At the PBEsol level, AgHg2BSe3S [Pmn21] shows a formation energy per atom of -0.17 eV/atom.
At the r2SCAN level, tetragonal BrCs$_{2}$HfI$_{5}$ [I4mm] (remark: without LO-TO splitting) shows a highest phonon wavenumber at q = 0 (without LO–TO splitting) of 190 1/cm.
At the r2SCAN level, monoclinic GePbSc$_{2}$ [Pm] shows a cell volume per atom of 22.2 Å^3/atom.
According to PBEsol, Ba5V4O15 [P-3m1] has a m$_{h}$* (harmonic average over directions) of 1.241 m_e, a shear modulus (VRH average) of 39.79 GPa, a polycrystalline Young's modulus (Hill) of 106.8 GPa, a second-order elastic constant C$_{11}$ of 220.4 GPa and a second-order elastic constant C$_{12}$ of 83.05 GPa.
According to HSE06, tetragonal Al$_{4}$MoNb$_{7}$ [I4/mmm] has a wavenumber of the lowest-lying optical phonon at the Brillouin zone centre (negative if imaginary) of 64.46 1/cm.
According to SevenNet-l3i5 (machine-learned potential), trigonal AsGaInP [P3m1] (remark: without LO-TO splitting) has a highest phonon wavenumber at q = 0 (without LO–TO splitting) of 317 1/cm.
According to HSE12s, tetragonal Al$_{2}$RhRu [P4/mmm] has a density of states within about 0.2 eV of the Fermi energy of 0.201 states/eV per atom and a mean carrier speed at the Fermi energy of 10.85 10⁵ m/s.
At the LDA level, AuZn2AlTe4 [I-42m] (remark: doubtful: it includes the strain energy of another functional's geometry) shows a formation energy per atom of -0.30 eV/atom.
According to PBEsol, tetragonal AlN$_{4}$Sc$_{2}$Y [P4mm] (remark: doubtful: two programs disagree under PBEsol; without LO-TO splitting) has a highest phonon wavenumber at q = 0 (without LO–TO splitting) of 742 1/cm.
According to r2SCAN+D3(BJ)-ATM, Nb2SnS2Se4 [P3m1] has a formation energy per atom of -0.82 eV/atom.
At the MACE-MPA-0+D3(BJ) (machine-learned potential) level, rhombohedral Al$_{2}$O$_{6}$SnSr [R$\bar{3}$] shows a cell volume per atom of 13.5 Å^3/atom.
At the optB88-vdW level, rhombohedral S$_{5}$SeSn$_{3}$ [R3] (remark: without LO-TO splitting) shows a highest phonon wavenumber at q = 0 (without LO–TO splitting) of 304 1/cm.